Simulation summary

| Formula | Space group | Case | Method | Remark | Result |
|---|---|---|---|---|---|
| FeBi2ScO6 | R3, No. 146 | neutral O self-interstitial, 30-atom cell | PBEsol | not the ground state | net spin moment of the cell 11 μB; largest spin moment on one atom 3.666 μB |
| Ni2In3 | P-3m1 | Cd substituting for In (6-fold site), 1 in 18 | PET-MAD-S 1.6 (machine-learned potential) | - | substitution energy 0.41 eV |
| In2GaPAs2 | P3m1 | (11-20) surface, 6.2 Å film | PBEsol | - | surface energy 0.65 J/m2 |
| ordered Si0.5Ge0.25Sn0.25 | Cm, No. 8 | - | PBEsol | - | density of states within about 0.4 eV of the Fermi level 0.119 states/eV per atom |
| ZnCdGeO4 | Pmma, No. 51 | - | MACE-MPA-0+D3(BJ) (machine-learned potential) | - | energy of formation -1.55 eV/atom |
| Al4NbTi | Amm2, No. 38 | - | PET-OMat-S (machine-learned potential) | - | energy of formation -0.35 eV/atom |
| Ir3Mo | Pm-3m, No. 221 | neutral O interstitial, 32-atom cell | PBEsol | - | largest shift of a host atom 0.206 Å |
| GaInPAs | Cm, No. 8 | (010)-oriented surface, 10.2 Å film | PBEsol | - | calculated smallest direct gap 1.069 eV |
| Ga5CoTi | P4/mmm, No. 123 | neutral Co on the Ga site (12-fold site), 28-atom cell, from the pure elements | PBE | - | defect formation energy -0.93 eV |
| SiO2 | - | (110) film, about 11 Å thick | LDA | - | ionization energy 8.43 eV |
| HfTaC2 | R-3m | (11-20) surface, 4.8 Å film | PBE | doubtful | density of states within about 0.2 eV of the Fermi level 0.479 states/eV per atom |
| NbTiS4 | P-6m2 | neutral Ti vacancy, 24-atom cell, from the pure elements | PET-OMat-S (machine-learned potential) | doubtful: it includes the strain energy of another functional's geometry | defect formation energy 5.32 eV |